First-principles data

Calculations on rhombohedral Mo2N3V (R32, No. 155) with MS-PBEl yield an E_form of -0.50 eV per atom.
With HSE06, we obtain for monoclinic BiInS2 (C2/m, No. 12) a N(E) within ~0.4 eV of E_F of 0.123 states/eV per atom.
Calculations on tetragonal AuGaSrZn2 (I4mm, No. 107) with PBEsol+D3 yield a N(E) within ~0.2 eV of E_F of 0.493 states/eV per atom.
With PET-OMat-S (machine-learned potential), we obtain for cubic CrRu4Ta3 (Im-3m, No. 229) a G_VRH of 51.06 GPa, an aggregate Young's modulus Y (VRH) of 142.4 GPa, a C11 of 251.8 GPa, a C12 of 212.5 GPa, a C44 of 94.66 GPa and a Poisson's ratio (Hill) of 0.395.